Formula; Case; Functional; Result
gaseous Au(PF3); name: (trifluorophosphine)gold; ωB97M-V//ωB97X-D3(BJ); "Au(6s) character of the hole left by vertical ionisation 64 %; P(3s) character of the hole left by vertical ionisation 16 %; fraction of the vertically ionized orbital outside the occupied free-atom shells 10 %; √⟨r²⟩ of the orbital emptied upon vertical ionization 1.9 Å"
gaseous Au(PH3); name: (phosphine)gold; ωB97M-V//ωB97X-D3(BJ); "Au(6s) character of the hole left by vertical ionisation 68 %; P(3p) character of the hole left by vertical ionisation 12 %; P(3s) character of the hole left by vertical ionisation 9 %; fraction of the vertically ionized orbital outside the occupied free-atom shells 7 %; √⟨r²⟩ of the orbital emptied upon vertical ionization 2.0 Å"